DFT results

compound; space group; case; functional; remark; result
V_O near the interface of orthorhombic Hf0.5Zr0.5O2 with its (100) face on amorphous SiO2; -; distance from interface 2 into o-Hf0.5Zr0.5O2: 1.8 Å, site bonded to 1 hafnium and 2 zirconium atoms; r²SCAN; "one site in one model; shallow levels aren't counted"; "most stable charge state for EF at the valence band maximum of orthorhombic Hf0.5Zr0.5O2 2 e; stable charge state with the Fermi level at the CBM of orthorhombic Hf0.5Zr0.5O2 -2 e"
amorphous oxide with a metal composition of In:Ga:Zn = 2:2:1; -; "Ga atom (neighbours O at 1.89, 1.97, 1.99, 2.06 and 2.07 Å; H at 1.78 Å; nearest metal In at 3.10 Å; 1.78 Å from the defect) at interstitial H (charge -1; as H on metal; nearest metals Ga at 1.8 Å, In at 2.0 Å, In at 2.7 Å, In at 3.0 Å and Ga at 3.0 Å)"; r²SCAN; "such values missed their lab check; a learned potential made the glass; usually not the lowest form at this charge"; "⁷¹Ga C_Q 14.4 MHz; electric field gradient asymmetry parameter 0.68"
the gas-phase dissociative ionization e⁻ + MoCp(allyl)(CO)2 → MoCp(CO)2 + allyl⁺ + 2 e⁻; -; -; ωB97M-V//ωB97X-D3(BJ); not checked against measurements; 0 K thermochemical limit for the reaction 11.38 eV
gas-phase reaction BCl2(OSiH3) → BCl2 + OSiH3; -; -; r2SCAN-D4//PBE0-D3(BJ); not checked against measurements; enthalpy of bond dissociation at 298 K 586.5 kJ mol⁻¹
hydroxylated monoclinic HfO2(-111), with 2.3 terminal OH and 2.3 bridging OH per nm²; -; "surface Hf atom (bonded to 6 O, and to S of the adsorbate; 1.6 Å below the adsorbate-free surface's top heavy atom) beside intact adsorbed thiophene, coverage 0.76 per nm²"; r2SCAN ΔSCF on r2SCAN+rVV10 geometries; "its lab check passed, but had no case like this; its calibration, in a metal, may not carry over; less sure for a transition metal in a compound"; Hf 4f7/2 binding energy (referenced to the vacuum level of the adsorbate-free surface, calibrated to one measured line) 21.53 eV
the gas-phase dissociation WOCl3 → WOCl2 + Cl; -; -; B2GP-PLYP-D3(BJ)//ωB97X-D3(BJ); "not checked against measurements; a ground state's spin is unsure"; 0 K bond dissociation energy 3.88 eV
bare Cu(100); -; ordered monolayer of the thiol C11H24OS (R-SH → RS* + ½ H2, R = 11-hydroxyundecyl), 4.51 molecules per nm², 2 per cell; rev-vdW-DF2; without the metal adatoms that real thiolates bind; "number of gauche defects in the chains 0 per cell; average number of bonds to the surface 4 per molecule; mean d(S_mol–Cu_surf) 2.37 Å"
gaseous GeMe(OMe)3⁻; -; doublet, anion of: trimethoxy(methyl)germane; ωB97X-D3(BJ); the ion is at best metastable; "centre-to-ligand Ge–C distance 1.975 Å; smallest germanium–oxygen internuclear separation (central atom to ligand) 1.851 Å; maximum Ge–O distance (central atom to ligand) 1.946 Å; smallest angle subtended at germanium by its carbon and oxygen neighbours 93 deg; maximum bond angle θ(C-Ge-O) 106 deg; smallest O–Ge–O bond angle 93 deg"
Ni at the Σ3 (111)[1-10] symmetric tilt grain boundary in bcc W; -; one solute atom per 0.70 nm²; RPBE; only its sign in r2SCAN was checked against measurements; solute-induced change in the work of separation per solute atom in the Rice-Wang model, lowest-energy site on either fracture surface (negative = embrittling) -0.02 eV
hafnium zirconium oxide (HfZrO4); #7; vacancy on the O sublattice (VO), polar orthorhombic phase, Hf and Zr in alternate (001) planes, charge +1, spin 1/2, on the O site with 1 Hf and 2 Zr at a mean 2.11 Å, about C1 symmetry, nucleus: O with 2 Zr at 2.06 to 2.13 Å and 1 Hf at 2.15 Å, 2.13 Å from the atom with the most spin; PBEsol on HSE06 geometries; -; "¹⁷O Fermi contact term -7.05 MHz; ¹⁷O axial hyperfine parameter b with A∥ = a + 2b -2.84 MHz; ¹⁷O nuclear quadrupole coupling e²Qq/h 0.71 MHz; net spin within the atom's Voronoi cell 0.044 electrons"
pristine Ru(0001); -; ordered monolayer of the carboxylic acid C3H6O2 (R-COOH → RCOO* + ½ H2, R = ethyl); r2SCAN+rVV10 on rev-vdW-DF2 geometries; this kind of calculation missed its lab check; molecular areal density of lowest energy per molecule (candidates 3.97, 4.54 and 5.29) 4.54 molecules/nm²
MoF2 on I-precovered Mo(110) (6.2 I/nm²); -; periodic surface cell of 1.12 square nanometres; rev-vdW-DF2; -; "total net Bader charge summed over the adsorbate atoms -0.39 e; change in surface work function after adsorption 0.50 eV; highest harmonic vibrational frequency of the adsorbate 542 1/cm"